monoclinic Al₆ZnAgHf₄ (C2/m, No. 12) | PBE+rVV10L | theoretical electronic band gap: 0.00 eV